Relaxed structures from a DFT study of these cases:
- a Si dangling bond (backed by two Si and one O) with P in place of the Si near the interface of SiO2 on Si0.75Ge0.25(001) strained to Si
- a Si dangling bond (backed by two Si and one O) near the interface of SiO2 on Si0.75Ge0.25(001) strained to Si

They can include metastable forms and reference structures, such as a clean host or a free molecule. Learned potentials proposed many of the starting structures, and made any amorphous part.

A periodic cell (Ge20H5O69PSi112, charge -2), relaxed in r2SCAN:
207
Lattice="10.8886 0 0 0 10.8886 0 0.5327 0.1803 30.2467" pbc="T T T"
O 2.815 8.214 0.125
O 8.365 2.702 0.225
P 1.478 1.393 0.597
Si 1.668 7.123 0.615
Si 4.399 4.143 0.677
Si 3.911 9.345 0.657
Si 7.275 1.58 0.769
Si 9.505 3.739 0.839
Si 7.488 7.388 0.771
Si 9.169 9.115 0.753
Si 2.83 5.447 1.867
Si 5.589 8.226 1.933
Si 2.756 0.059 1.977
Si 5.697 2.779 2.05
Si 8.369 5.501 1.952
Si 0.097 8.209 1.981
Si 0.167 2.536 2.105
Si 8.31 10.85 2.089
Si 4.207 1.414 3.296
Si 1.536 4.053 3.294
Si 4.226 6.807 3.263
Si 7.034 4.152 3.385
Si 9.708 6.803 3.374
Si 1.474 9.543 3.365
Si 6.875 9.55 3.401
Si 9.665 1.282 3.479
Si 2.889 8.176 4.648
Si 2.901 2.767 4.693
Si 8.353 2.757 4.735
Ge 0.143 5.379 4.732
Ge 5.553 5.447 4.727
Si 8.311 8.185 4.686
Ge 0.125 10.817 4.845
Ge 5.501 10.901 4.757
Ge 1.541 1.403 6.142
Ge 6.95 1.411 6.136
Si 4.208 4.079 6.144
Ge 1.55 6.816 6.11
Ge 6.965 6.848 6.142
Si 4.161 9.499 6.138
Si 9.67 4.046 6.174
Si 9.61 9.466 6.182
Si 11.017 2.718 7.544
Si 5.557 2.751 7.521
Si 2.879 5.427 7.525
Si 8.313 5.415 7.505
Si 11.004 8.137 7.504
Si 5.543 8.19 7.515
Si 2.853 10.863 7.519
Si 8.29 10.872 7.52
Si 4.193 1.379 8.851
Si 9.633 1.364 8.888
Si 1.522 4.056 8.879
Si 6.959 4.07 8.876
Si 4.202 6.827 8.889
Si 9.651 6.787 8.864
Si 1.485 9.496 8.859
Si 6.923 9.526 8.88
Si 2.848 8.19 10.248
Si 8.294 8.151 10.199
Si 2.883 2.724 10.25
Si 8.301 2.734 10.263
Ge 5.563 5.417 10.263
Ge 11 5.389 10.25
Ge 10.98 10.834 10.264
Ge 5.521 10.898 10.252
Si 9.587 9.453 11.635
Ge 1.524 1.355 11.656
Ge 6.896 1.41 11.692
Si 4.211 4.05 11.679
Si 9.649 4.049 11.685
Ge 1.515 6.785 11.662
Ge 6.969 6.821 11.678
Si 4.153 9.557 11.665
Si 11.024 2.704 13.022
Si 10.923 8.092 12.991
Si 5.537 8.223 12.975
Si 8.221 10.8 12.969
Si 5.518 2.768 13.144
Si 2.906 5.406 13.051
Si 8.325 5.411 13.073
Si 2.847 10.883 13.113
Si 9.599 1.272 14.232
Si 1.409 9.417 14.301
Si 1.545 4.037 14.386
Si 4.253 6.873 14.354
Si 6.865 9.512 14.408
Si 4.164 1.41 14.538
Si 6.965 4.118 14.481
Si 9.63 6.789 14.476
Si 10.877 10.73 15.568
Si 8.361 2.632 15.678
Si 2.792 8.143 15.689
Ge 11.076 5.395 15.792
Ge 5.753 5.723 15.827
Si 8.253 8.204 15.784
Si 3.009 2.959 15.924
Ge 5.561 10.906 15.886
O 1.047 0.847 16.327
Si 10.058 3.604 16.96
Si 7.284 1.151 17.133
Si 4.191 4.588 17.066
Si 1.798 6.557 17.104
Si 3.944 9.6 17.086
Si 9.395 9.742 17.073
Si 0.792 1.999 17.433
O 2.302 2.611 17.436
Ge 6.917 7.175 17.49
O 3.011 5.589 17.648
O 8.35 10.892 17.648
H 3.016 10.518 17.807
O 5 3.97 18.348
H 9.628 3.969 18.324
O 6.8 2.009 18.448
O 1.093 7.202 18.433
O 9.979 8.965 18.41
Si 5.33 8.568 18.609
O 11.199 1.242 18.788
Si 6.311 3.408 19.095
O 7.534 4.481 19.162
O 9.58 6.42 19.2
Si 10.623 7.674 19.154
Si 7.992 6.04 19.37
O 5.926 9.861 19.471
O 4.747 7.548 19.778
Si 10.919 1.26 20.368
O 5.844 3.12 20.606
O 9.33 1.202 20.746
O 11.039 8.15 20.651
O 0.668 2.622 20.935
O 4.643 0.808 21.037
O 7.74 6.35 20.969
Si 5.636 10.425 20.963
O 0.695 10.794 20.984
O 3.259 3.002 21.258
Si 4.562 7.688 21.381
Si 4.718 2.368 21.472
Si 10.929 9.446 21.609
O 7.035 10.915 21.591
O 1.576 4.99 21.687
O 3.038 7.286 21.75
Si 1.784 3.368 21.824
O 4.931 9.218 21.798
Si 8.594 0.266 21.858
O 9.348 9.721 21.866
O 5.521 6.693 22.212
Si 7.023 6.137 22.409
Si 2.336 6.099 22.593
O 7.005 4.575 22.867
O 5.22 2.557 23.005
O 0.783 9.173 23.011
O 8.755 0.963 23.302
O 1.543 2.827 23.324
O 3.487 5.263 23.364
O 7.709 6.992 23.607
O 1.372 6.733 23.72
Si 6.223 3.526 23.835
H 1.995 3.235 24.071
Si 0.665 8.102 24.213
O 10.018 7.767 24.493
O 7.23 2.585 24.675
Si 8.1 1.221 24.751
O 5.368 4.393 24.902
Si 3.936 5.13 24.903
Si 8.578 7.248 24.951
O 7.176 10.825 25.151
O 2.776 4.195 25.546
O 1.321 8.701 25.546
O 4.04 6.589 25.571
O 9.316 1.441 25.792
O 8.723 5.846 25.76
O 7.955 8.404 25.911
O 5.436 8.839 25.943
H 2.872 10.624 26.052
Si 6.869 9.586 26.167
O 0.743 2.737 26.36
Si 4.539 7.682 26.664
Si 2.163 9.503 26.679
Si 10.161 2.27 26.895
Si 2.016 3.605 26.852
O 9.348 3.641 27.211
Si 8.955 5.218 27.242
O 3.244 8.433 27.278
O 3.058 2.649 27.618
O 5.226 4.186 27.671
O 6.886 10.231 27.652
O 1.598 4.865 27.755
O 5.392 6.861 27.771
O 1.183 10.087 27.823
O 5.327 1.493 28.008
O 7.566 5.362 28.039
O 10.153 6.067 27.952
O 10.405 1.262 28.14
Si 4.508 2.857 28.304
Si 5.992 5.462 28.351
Si 6.128 0.279 28.749
Si 0.572 5.568 28.796
Si 11.09 10.856 28.866
O 9.996 9.802 29.423
O 1.383 6.759 29.518
H 7.72 7.325 29.584
O 5.085 10.235 29.555
O 7.225 0.978 29.691
O 10.937 4.446 29.815
O 4.352 3.184 29.873
O 5.763 5.386 29.95
O 0.977 0.422 30.214

A periodic cell (Ge20H5O69PSi112, charge -1, net moment 1 μB), relaxed in r2SCAN:
207
Lattice="10.8886 0 0 0 10.8886 0 0.5327 0.1803 30.2467" pbc="T T T"
O 2.807 8.203 0.138
O 8.356 2.692 0.236
P 1.458 1.377 0.582
Si 1.656 7.109 0.607
Si 3.906 9.339 0.646
Si 4.39 4.135 0.663
Si 9.159 9.108 0.746
Si 7.262 1.567 0.761
Si 9.499 3.734 0.827
Si 7.474 7.377 0.756
Si 2.822 5.437 1.863
Si 8.357 5.497 1.947
Si 5.583 8.216 1.93
Si 2.747 0.056 1.97
Si 5.686 2.77 2.041
Si 0.09 8.199 1.976
Si 0.161 2.531 2.102
Si 8.301 10.844 2.087
Si 4.2 1.404 3.295
Si 1.525 4.05 3.295
Si 4.22 6.793 3.26
Si 7.02 4.144 3.378
Si 9.7 6.794 3.37
Si 1.464 9.538 3.358
Si 6.865 9.544 3.398
Si 9.662 1.272 3.474
Si 2.883 8.171 4.647
Si 2.893 2.76 4.696
Si 8.347 2.751 4.732
Ge 0.141 5.381 4.733
Ge 5.549 5.441 4.726
Si 8.304 8.179 4.692
Ge 0.122 10.812 4.842
Ge 5.498 10.9 4.758
Ge 1.532 1.395 6.139
Ge 6.946 1.407 6.132
Si 4.204 4.075 6.143
Ge 1.544 6.815 6.108
Ge 6.956 6.839 6.138
Si 4.158 9.497 6.134
Si 9.666 4.045 6.168
Si 9.607 9.464 6.182
Si 5.561 2.749 7.521
Si 11.017 2.717 7.543
Si 2.876 5.431 7.524
Si 8.31 5.416 7.505
Si 11.005 8.138 7.507
Si 5.543 8.189 7.514
Si 2.85 10.865 7.52
Si 8.288 10.875 7.521
Si 4.194 1.378 8.851
Si 9.634 1.363 8.893
Si 1.519 4.059 8.878
Si 6.956 4.072 8.88
Si 4.203 6.826 8.892
Si 9.652 6.785 8.865
Si 1.482 9.5 8.865
Si 6.919 9.527 8.88
Si 8.296 8.154 10.201
Si 2.886 2.729 10.252
Si 8.302 2.737 10.272
Ge 5.57 5.425 10.269
Ge 11.003 5.393 10.254
Si 2.849 8.192 10.256
Ge 10.988 10.843 10.271
Ge 5.523 10.901 10.255
Si 9.593 9.461 11.634
Ge 1.53 1.361 11.66
Ge 6.894 1.41 11.692
Si 4.216 4.058 11.681
Si 9.654 4.054 11.69
Ge 1.514 6.786 11.662
Ge 6.974 6.824 11.68
Si 4.16 9.56 11.669
Si 11.035 2.71 13.03
Si 10.932 8.097 12.996
Si 5.549 8.228 12.982
Si 8.224 10.811 12.974
Si 5.529 2.775 13.148
Si 2.91 5.42 13.055
Si 8.332 5.421 13.08
Si 2.854 10.894 13.119
Si 9.605 1.28 14.238
Si 1.415 9.424 14.306
Si 1.552 4.048 14.395
Si 4.262 6.88 14.36
Si 6.874 9.52 14.416
Si 4.176 1.414 14.546
Si 6.972 4.128 14.489
Si 9.64 6.793 14.485
Si 10.889 10.742 15.577
Si 8.37 2.643 15.686
Si 2.802 8.152 15.694
Ge 11.086 5.404 15.804
Ge 5.763 5.734 15.835
Si 8.263 8.211 15.794
Si 3.019 2.967 15.934
Ge 5.574 10.914 15.894
O 1.059 0.868 16.317
Si 10.069 3.612 16.969
Si 7.295 1.16 17.142
Si 4.202 4.596 17.074
Si 1.809 6.568 17.114
Si 3.953 9.609 17.089
Si 9.408 9.75 17.083
Si 0.802 2.004 17.442
O 2.312 2.618 17.44
Ge 6.928 7.183 17.498
O 3.021 5.598 17.649
O 8.362 10.9 17.649
H 3.023 10.532 17.798
O 5.013 3.976 18.349
H 9.637 3.98 18.33
O 1.103 7.211 18.437
O 9.992 8.971 18.412
O 6.809 2.015 18.451
Si 5.336 8.576 18.615
O 11.203 1.231 18.782
Si 6.321 3.414 19.103
O 7.546 4.486 19.155
O 9.59 6.426 19.199
Si 10.633 7.681 19.164
Si 8.005 6.042 19.378
O 5.932 9.87 19.467
O 4.753 7.552 19.774
Si 10.925 1.261 20.367
O 5.854 3.127 20.61
O 9.337 1.206 20.744
O 11.047 8.155 20.659
O 0.678 2.63 20.912
O 4.647 0.816 21.03
O 7.746 6.35 20.971
Si 5.64 10.432 20.962
O 0.702 10.798 20.986
O 3.266 3.013 21.245
Si 4.565 7.692 21.38
Si 4.721 2.374 21.471
Si 10.934 9.453 21.616
O 7.04 10.921 21.586
O 1.58 4.996 21.677
O 3.041 7.29 21.744
Si 1.788 3.374 21.809
O 4.934 9.223 21.791
Si 8.598 0.272 21.857
O 9.352 9.727 21.865
O 5.525 6.696 22.207
Si 7.024 6.137 22.411
Si 2.338 6.102 22.587
O 7.004 4.577 22.869
O 5.217 2.561 23.005
O 0.782 9.178 23.02
O 8.754 0.968 23.301
O 1.544 2.827 23.307
O 3.488 5.264 23.359
O 7.71 6.994 23.605
O 1.375 6.735 23.716
Si 6.221 3.528 23.837
H 1.998 3.231 24.054
Si 0.666 8.1 24.216
O 10.021 7.759 24.499
Si 8.092 1.218 24.748
O 7.226 2.584 24.678
O 5.366 4.395 24.905
Si 3.932 5.128 24.898
Si 8.578 7.245 24.95
O 7.167 10.821 25.143
O 2.772 4.188 25.54
O 4.027 6.583 25.577
O 1.322 8.694 25.552
O 9.304 1.43 25.798
O 8.712 5.841 25.761
O 7.954 8.4 25.91
O 5.432 8.832 25.937
H 2.863 10.626 26.063
Si 6.864 9.58 26.155
O 0.735 2.728 26.355
Si 4.534 7.678 26.661
Si 2.162 9.498 26.683
Si 2.009 3.597 26.84
Si 10.153 2.263 26.891
O 9.344 3.634 27.215
Si 8.946 5.21 27.238
O 3.246 8.433 27.287
O 3.048 2.641 27.616
O 6.88 10.224 27.645
O 5.218 4.179 27.672
O 1.592 4.855 27.749
O 5.389 6.857 27.771
O 1.178 10.072 27.833
O 5.32 1.488 28.01
O 7.562 5.352 28.046
O 10.142 6.059 27.955
O 10.4 1.256 28.142
Si 4.498 2.851 28.297
Si 5.986 5.457 28.344
Si 6.121 0.269 28.737
Si 0.565 5.557 28.783
Si 11.077 10.846 28.859
O 9.981 9.793 29.422
O 1.373 6.748 29.515
O 5.08 10.226 29.55
H 7.712 7.321 29.569
O 7.219 0.961 29.689
O 10.936 4.438 29.813
O 4.337 3.175 29.87
O 5.753 5.381 29.948
O 0.953 0.406 30.222

A periodic cell (Ge20H5O69PSi112), relaxed in r2SCAN:
207
Lattice="10.8886 0 0 0 10.8886 0 0.5327 0.1803 30.2467" pbc="T T T"
O 2.801 8.194 0.149
O 8.348 2.684 0.244
P 1.44 1.36 0.561
Si 4.381 4.127 0.648
Si 1.647 7.095 0.594
Si 3.903 9.334 0.631
Si 7.25 1.556 0.747
Si 7.461 7.364 0.734
Si 9.151 9.1 0.735
Si 9.497 3.731 0.81
Si 2.814 5.428 1.857
Si 8.346 5.493 1.937
Si 5.58 8.204 1.922
Si 2.739 0.053 1.96
Si 5.676 2.761 2.031
Si 0.086 8.19 1.965
Si 0.158 2.527 2.095
Si 8.291 10.838 2.079
Si 4.194 1.394 3.291
Si 1.514 4.047 3.295
Si 4.216 6.779 3.254
Si 1.454 9.535 3.349
Si 7.007 4.138 3.369
Si 9.694 6.786 3.362
Si 6.855 9.538 3.392
Si 9.661 1.261 3.463
Si 2.879 8.166 4.645
Si 8.343 2.744 4.728
Si 2.885 2.752 4.7
Ge 0.139 5.384 4.734
Ge 5.547 5.436 4.725
Si 8.297 8.173 4.697
Ge 0.12 10.808 4.84
Ge 5.497 10.899 4.757
Ge 1.524 1.387 6.137
Ge 6.944 1.4 6.127
Si 4.203 4.071 6.141
Ge 1.54 6.813 6.105
Ge 6.948 6.829 6.135
Si 4.157 9.495 6.13
Si 9.665 4.044 6.161
Si 9.607 9.462 6.182
Si 5.567 2.746 7.522
Si 11.02 2.716 7.544
Si 2.876 5.436 7.525
Si 8.31 5.418 7.507
Si 11.011 8.138 7.513
Si 5.547 8.187 7.516
Si 2.849 10.868 7.521
Si 8.289 10.878 7.526
Si 4.198 1.376 8.853
Si 9.638 1.361 8.901
Si 1.519 4.062 8.881
Si 6.956 4.074 8.886
Si 4.207 6.823 8.898
Si 9.658 6.781 8.868
Si 1.481 9.504 8.873
Si 6.918 9.529 8.883
Si 8.301 8.156 10.206
Si 2.892 2.733 10.256
Si 8.305 2.739 10.282
Ge 5.577 5.431 10.278
Ge 11.01 5.396 10.263
Si 2.853 8.194 10.266
Ge 5.528 10.904 10.261
Ge 10.997 10.851 10.281
Si 9.599 9.467 11.636
Ge 1.539 1.365 11.666
Ge 6.895 1.411 11.696
Si 4.222 4.064 11.685
Si 9.66 4.058 11.697
Ge 1.516 6.788 11.668
Ge 6.981 6.827 11.686
Si 4.168 9.562 11.675
Si 11.046 2.714 13.04
Si 10.94 8.101 13.004
Si 5.561 8.233 12.991
Si 8.229 10.819 12.98
Si 2.916 5.429 13.063
Si 8.339 5.429 13.089
Si 2.861 10.901 13.128
Si 5.54 2.78 13.156
Si 9.612 1.285 14.244
Si 1.422 9.43 14.313
Si 1.559 4.055 14.404
Si 4.272 6.884 14.368
Si 6.883 9.526 14.425
Si 6.979 4.135 14.499
Si 9.649 6.798 14.496
Si 4.186 1.418 14.557
Si 10.899 10.751 15.586
Si 8.38 2.65 15.694
Si 2.811 8.159 15.699
Ge 11.095 5.411 15.814
Ge 5.774 5.742 15.844
Si 8.273 8.218 15.804
Si 3.027 2.973 15.945
Ge 5.584 10.919 15.902
O 1.071 0.887 16.306
Si 10.078 3.618 16.978
Si 4.212 4.603 17.084
Si 1.818 6.577 17.122
Si 3.96 9.616 17.094
Si 9.42 9.758 17.095
Si 7.303 1.167 17.15
Si 0.811 2.007 17.45
O 2.319 2.626 17.446
Ge 6.938 7.189 17.507
O 3.03 5.606 17.65
O 8.371 10.908 17.65
H 3.026 10.544 17.79
H 9.641 3.99 18.336
O 5.022 3.984 18.354
O 1.11 7.222 18.439
O 9.999 8.976 18.419
O 6.813 2.022 18.452
Si 5.341 8.583 18.622
O 11.205 1.219 18.775
Si 6.328 3.419 19.112
O 7.553 4.49 19.153
O 9.598 6.431 19.197
Si 10.641 7.686 19.174
Si 8.016 6.043 19.386
O 5.935 9.879 19.465
O 4.758 7.555 19.772
Si 10.93 1.261 20.365
O 5.859 3.13 20.616
O 9.341 1.208 20.738
O 11.054 8.159 20.666
O 0.684 2.636 20.889
O 4.648 0.82 21.029
O 7.753 6.351 20.973
Si 5.643 10.438 20.965
O 0.707 10.802 20.989
O 3.269 3.019 21.24
Si 4.568 7.695 21.381
Si 4.72 2.377 21.474
Si 10.938 9.459 21.623
O 7.043 10.927 21.583
O 1.581 5.001 21.667
O 3.044 7.293 21.741
Si 1.788 3.379 21.797
O 4.939 9.225 21.789
Si 8.601 0.276 21.854
O 9.354 9.731 21.862
O 5.528 6.696 22.203
Si 7.026 6.137 22.413
Si 2.338 6.103 22.581
O 7.006 4.577 22.871
O 5.214 2.564 23.008
O 0.78 9.183 23.028
O 8.756 0.973 23.298
O 1.532 2.826 23.291
O 3.487 5.264 23.353
O 7.712 6.996 23.604
O 1.377 6.735 23.711
Si 6.221 3.529 23.838
H 1.993 3.219 24.039
Si 0.667 8.097 24.217
O 10.025 7.751 24.509
Si 8.086 1.215 24.741
O 7.222 2.583 24.681
O 5.367 4.399 24.906
Si 3.929 5.123 24.892
Si 8.579 7.242 24.949
O 7.16 10.816 25.132
O 2.773 4.174 25.53
O 4.013 6.575 25.581
O 1.324 8.686 25.556
O 9.293 1.418 25.801
O 8.703 5.836 25.76
O 7.953 8.396 25.911
O 5.428 8.823 25.928
Si 6.86 9.574 26.141
H 2.857 10.63 26.071
O 0.726 2.717 26.346
Si 4.529 7.673 26.655
Si 2.162 9.493 26.682
Si 2 3.589 26.824
Si 10.146 2.255 26.883
O 9.341 3.627 27.219
Si 8.935 5.201 27.233
O 3.249 8.434 27.292
O 3.03 2.635 27.617
O 6.872 10.218 27.634
O 5.202 4.173 27.672
O 1.581 4.851 27.731
O 5.384 6.854 27.771
O 1.176 10.059 27.841
O 5.306 1.482 28.007
O 7.553 5.339 28.048
O 10.125 6.053 27.962
O 10.395 1.252 28.142
Si 4.481 2.844 28.289
Si 5.975 5.451 28.334
Si 6.113 0.263 28.719
Si 0.557 5.549 28.766
Si 11.065 10.836 28.847
O 9.965 9.784 29.416
O 1.365 6.737 29.508
H 7.704 7.318 29.545
O 5.075 10.218 29.542
O 7.21 0.95 29.681
O 10.942 4.427 29.807
O 4.322 3.163 29.868
O 5.743 5.376 29.943
O 0.928 0.39 30.227

A periodic cell (Ge20H5O69PSi112), relaxed in HSE06:
207
Lattice="10.8886 0 0 0 10.8886 0 0.5327 0.1803 30.2467" pbc="T T T"
O 2.807 8.189 0.177
O 8.345 2.687 0.277
P 1.445 1.359 0.577
Si 1.656 7.089 0.614
Si 4.388 4.13 0.653
Si 3.907 9.33 0.653
Si 7.25 1.555 0.767
Si 9.495 3.73 0.836
Si 7.472 7.365 0.764
Si 9.163 9.104 0.755
Si 2.826 5.428 1.872
Si 5.585 8.202 1.94
Si 2.734 0.047 1.973
Si 5.672 2.758 2.041
Si 8.347 5.491 1.963
Si 0.092 8.184 1.98
Si 0.162 2.519 2.106
Si 8.294 10.837 2.094
Si 4.19 1.392 3.298
Si 1.521 4.042 3.299
Si 4.221 6.778 3.267
Si 7.004 4.133 3.38
Si 9.697 6.785 3.376
Si 1.456 9.529 3.361
Si 6.86 9.536 3.404
Si 9.662 1.26 3.474
Si 8.344 2.743 4.734
Si 2.887 2.751 4.707
Ge 0.145 5.379 4.738
Ge 5.548 5.433 4.735
Si 2.882 8.164 4.653
Si 8.3 8.172 4.705
Ge 0.12 10.804 4.848
Ge 5.496 10.898 4.761
Ge 1.525 1.385 6.142
Ge 6.944 1.399 6.131
Si 4.202 4.068 6.148
Ge 1.543 6.81 6.11
Ge 6.95 6.827 6.141
Si 4.158 9.493 6.135
Si 9.666 4.041 6.164
Si 9.606 9.459 6.189
Si 5.568 2.745 7.524
Si 11.018 2.715 7.546
Si 2.877 5.433 7.529
Si 8.312 5.415 7.508
Si 11.011 8.135 7.513
Si 5.547 8.186 7.518
Si 2.851 10.865 7.523
Si 8.289 10.876 7.528
Si 4.198 1.374 8.85
Si 9.636 1.36 8.898
Si 1.519 4.059 8.879
Si 6.957 4.071 8.883
Si 4.206 6.823 8.896
Si 9.658 6.779 8.865
Si 1.482 9.5 8.869
Si 6.918 9.527 8.881
Si 2.892 2.731 10.248
Si 8.301 8.154 10.199
Si 8.303 2.736 10.278
Ge 5.578 5.429 10.271
Ge 11.01 5.396 10.258
Si 2.852 8.192 10.261
Ge 10.996 10.848 10.273
Ge 5.529 10.904 10.257
Si 9.598 9.464 11.627
Ge 1.539 1.362 11.656
Ge 6.894 1.41 11.694
Si 4.221 4.061 11.675
Si 9.657 4.057 11.687
Ge 1.516 6.788 11.665
Ge 6.979 6.826 11.678
Si 4.164 9.562 11.666
Si 11.043 2.713 13.023
Si 10.937 8.105 12.997
Si 5.555 8.232 12.977
Si 8.23 10.812 12.971
Si 5.534 2.78 13.147
Si 2.918 5.425 13.051
Si 8.336 5.426 13.076
Si 2.86 10.898 13.118
Si 9.616 1.284 14.226
Si 1.422 9.433 14.306
Si 1.556 4.051 14.383
Si 4.269 6.884 14.354
Si 6.877 9.522 14.408
Si 4.179 1.417 14.544
Si 6.975 4.135 14.482
Si 9.64 6.8 14.479
Si 10.893 10.751 15.574
Si 8.376 2.647 15.664
Si 2.811 8.156 15.686
Ge 11.093 5.411 15.783
Ge 5.771 5.743 15.828
Si 8.255 8.208 15.787
Si 3.014 2.97 15.927
Ge 5.58 10.915 15.884
O 1.051 0.87 16.327
Si 10.069 3.621 16.942
Si 7.301 1.168 17.124
Si 4.202 4.599 17.06
Si 1.812 6.571 17.1
Si 3.962 9.611 17.081
Si 9.404 9.75 17.063
Si 0.796 2.015 17.442
O 2.304 2.628 17.422
Ge 6.929 7.183 17.502
O 3.023 5.602 17.624
O 8.367 10.907 17.617
H 3.026 10.54 17.77
O 5.023 3.983 18.323
H 9.616 4.011 18.289
O 6.814 2.032 18.418
O 1.094 7.213 18.411
O 9.99 8.963 18.376
Si 5.335 8.582 18.62
O 11.19 1.27 18.788
Si 6.321 3.418 19.089
O 7.545 4.488 19.146
Si 10.633 7.687 19.148
O 9.59 6.435 19.194
Si 8.013 6.037 19.384
O 5.923 9.878 19.46
O 4.755 7.56 19.773
Si 10.92 1.284 20.375
O 5.838 3.123 20.585
O 11.054 8.182 20.627
O 9.335 1.226 20.756
O 0.672 2.649 20.919
O 4.643 0.816 21.021
O 7.756 6.335 20.972
Si 5.638 10.438 20.957
O 0.699 10.817 20.975
O 3.259 3.011 21.247
Si 4.574 7.699 21.381
Si 4.713 2.373 21.459
Si 10.932 9.47 21.596
O 7.04 10.926 21.568
O 1.587 5.003 21.688
O 3.056 7.289 21.742
Si 1.787 3.382 21.817
O 4.937 9.23 21.786
O 9.35 9.734 21.834
Si 8.595 0.275 21.851
O 5.546 6.716 22.204
Si 7.035 6.138 22.414
Si 2.344 6.112 22.59
O 6.991 4.582 22.876
O 5.22 2.559 22.986
O 0.767 9.187 23.001
O 8.743 0.941 23.306
O 1.54 2.83 23.309
O 3.488 5.279 23.369
O 7.737 6.984 23.603
O 1.381 6.758 23.708
Si 6.212 3.521 23.83
H 1.988 3.234 24.057
Si 0.669 8.119 24.204
O 10.033 7.771 24.518
Si 8.083 1.213 24.745
O 7.218 2.576 24.663
O 5.347 4.365 24.906
Si 3.928 5.12 24.903
Si 8.591 7.25 24.951
O 7.158 10.825 25.164
O 2.757 4.194 25.543
O 1.335 8.729 25.526
O 4.042 6.566 25.592
O 9.294 1.437 25.792
O 8.727 5.853 25.772
O 7.951 8.403 25.902
O 5.432 8.823 25.959
H 2.877 10.643 26.104
Si 6.861 9.576 26.16
O 0.732 2.718 26.366
Si 4.531 7.667 26.67
Si 2.164 9.5 26.681
Si 2.004 3.59 26.838
Si 10.146 2.258 26.884
O 9.346 3.633 27.22
Si 8.948 5.208 27.239
O 3.235 8.421 27.281
O 3.052 2.642 27.61
O 5.232 4.164 27.685
O 6.872 10.215 27.655
O 1.584 4.834 27.765
O 5.374 6.846 27.791
O 1.167 10.052 27.836
O 5.309 1.478 28.037
O 7.563 5.356 28.047
O 10.139 6.047 27.977
O 10.386 1.239 28.131
Si 4.494 2.847 28.299
Si 5.988 5.45 28.344
Si 6.118 0.259 28.742
Si 0.562 5.542 28.79
Si 11.068 10.835 28.846
O 9.979 9.787 29.439
O 1.376 6.723 29.533
H 7.72 7.309 29.577
O 5.087 10.216 29.571
O 7.211 0.949 29.703
O 10.933 4.436 29.836
O 4.315 3.18 29.871
O 5.761 5.368 29.952
O 0.945 0.409 30.208
